First-principles data

Compound; Symmetry; System; Functional; Remark; Result; experiment
ZrHf2C2; Immm, #71; -; r²SCAN; -; "electronic density of states near the Fermi level (within about 0.2 eV) 0.422 states/eV per atom; polarization-averaged intraband plasma energy 4.226 eV; ρ × λ (directional average) 14.29 10⁻¹⁶ Ω m²"; -
TiWSi4; F222; -; r2SCAN+SOC; -; electronic density of states near the Fermi level (within about 0.2 eV) 0.278 states/eV per atom; -
CaCu4In; F-43m, #216; -; PBEsol; -; "electronic density of states near the Fermi level (within about 0.2 eV) 0.468 states/eV per atom; arithmetic mean of the Voigt and Reuss shear moduli 43.96 GPa; VRH Young's modulus 114.9 GPa; elastic tensor component C11 143.8 GPa; elastic tensor component C12 76.66 GPa; elastic tensor component C44 52.64 GPa"; -
Ta3Ru; Pm-3n, #223; -; LDA; -; electronic density of states near the Fermi level (within about 0.2 eV) 0.629 states/eV per atom; -
TaV5C3; R3, #146; -; PBEsol; doubtful: the average over energy may be far from the value at the Fermi level itself, and can even change the other way; electronic density of states near the Fermi level (within about 0.2 eV) 0.431 states/eV per atom; -
Au3Cu; P4/mmm; -; MGGAC; -; "electronic density of states near the Fermi level (within about 0.2 eV) 0.267 states/eV per atom; average band velocity magnitude at EF 12.06 10⁵ m/s"; -
CaRu2Sb2; I4/mmm; on the lattice of LaRu2Sb2; PBEsol; -; "electronic density of states near the Fermi level (within about 0.2 eV) 0.365 states/eV per atom; polarization-averaged intraband plasma energy 3.556 eV; Drude ħω_p (ab-plane component) 3.130 eV; bare c-axis plasma frequency ωp,c 4.282 eV; ρ × λ (directional average) 21.55 10⁻¹⁶ Ω m²; resistivity–mean free path product in the basal plane 26.49 10⁻¹⁶ Ω m²"; -
HfMoS3Te; P3m1, #156; P = 4 GPa; HSE12s; -; electronic density of states near the Fermi level (within about 0.2 eV) 0.481 states/eV per atom; -
VIrGa; I4mm, #107; -; AM05; -; "electronic density of states near the Fermi level (within about 0.2 eV) 0.770 states/eV per atom; average band velocity magnitude at EF 2.945 10⁵ m/s; polarization-averaged intraband plasma energy 4.111 eV; Drude ħω_p (ab-plane component) 3.498 eV; bare c-axis plasma frequency ωp,c 5.120 eV; ρ × λ (directional average) 10.84 10⁻¹⁶ Ω m²"; -
AgAl4; R-3m, #166; at the lattice parameters of CoAl4; optPBE-vdW; -; electronic density of states near the Fermi level (within about 0.2 eV) 0.321 states/eV per atom; -
CuTe2S; Cm, #8; at the lattice parameters of AgTe2S; rVV10; -; "electronic density of states near the Fermi level (within about 0.2 eV) 0.436 states/eV per atom; average band velocity magnitude at EF 4.316 10⁵ m/s"; -
YNi2P2; P-3m1, #164; -; SCAN+rVV10; -; electronic density of states near the Fermi level (within about 0.2 eV) 0.674 states/eV per atom; -
BaCuGe3; I4mm; -; AM05; -; electronic density of states near the Fermi level (within about 0.2 eV) 0.207 states/eV per atom; -
TiIrGeSi; Cmmm, #65; at the lattice parameters of RuIrGeSi; HSE06; -; electronic density of states near the Fermi level (within about 0.2 eV) 0.352 states/eV per atom; -
Ti2TaSi3; Pmmm, #47; -; PBEsol; -; "electronic density of states near the Fermi level (within about 0.2 eV) 0.640 states/eV per atom; ρ × λ (directional average) 8.160 10⁻¹⁶ Ω m²"; -
Ta4VN5; P-6m2, #187; -; r2SCAN+SOC; -; electronic density of states near the Fermi level (within about 0.2 eV) 0.041 states/eV per atom; -
TiAl (titanium aluminide); P4/mmm, #123; at the lattice parameters of MnAl; HSEsol; -; "electronic density of states near the Fermi level (within about 0.2 eV) 0.536 states/eV per atom; average band velocity magnitude at EF 5.261 10⁵ m/s"; -
LaAu2Cd2; I4/mmm; -; PBEsol; -; "electronic density of states near the Fermi level (within about 0.2 eV) 0.513 states/eV per atom; polarization-averaged intraband plasma energy 5.676 eV; Drude ħω_p (ab-plane component) 5.927 eV; bare c-axis plasma frequency ωp,c 5.138 eV; ρ × λ (directional average) 11.73 10⁻¹⁶ Ω m²; resistivity–mean free path product in the basal plane 10.98 10⁻¹⁶ Ω m²"; -
Y5RuAl4; P4/mmm, #123; at the lattice parameters of Sc5RuAl4; HSE06; -; electronic density of states near the Fermi level (within about 0.2 eV) 0.221 states/eV per atom; -
L12 Fe3Ga; -; sheared by +3% between the [001] and [110] axes; r2SCAN+SOC; -; "electronic density of states near the Fermi level (within about 0.2 eV) 0.414 states/eV per atom; largest single-site spin moment (m_max) 2.552 μ_B; maximum on-site orbital magnetic moment (absolute value) 0.048 μ_B"; unstrained Fe3Ga (Fm-3m): ordered moment 2.18 μB (for Fe, 298 K, site D)
Hf2ZrSeTe5; P3m1, #156; P = 6 GPa; r2SCAN+rVV10; -; electronic density of states near the Fermi level (within about 0.2 eV) 0.245 states/eV per atom; -
Ba2AgO3; Immm; -; vdW-DF-cx; -; electronic density of states near the Fermi level (within about 0.2 eV) 0.108 states/eV per atom; -
HfSc2Ru3; P4/mmm, #123; -; r²SCAN; -; "electronic density of states near the Fermi level (within about 0.2 eV) 0.546 states/eV per atom; polarization-averaged intraband plasma energy 6.516 eV; Drude ħω_p (ab-plane component) 6.570 eV; bare c-axis plasma frequency ωp,c 6.408 eV; ρ × λ (directional average) 8.780 10⁻¹⁶ Ω m²; resistivity–mean free path product in the basal plane 8.699 10⁻¹⁶ Ω m²"; -
Ni7Cu; Fm-3m, #225; -; HSE06; -; "electronic density of states near the Fermi level (within about 0.2 eV) 0.289 states/eV per atom; spin polarization near the Fermi level -18.38 %; largest single-site spin moment (m_max) 1.114 μ_B"; -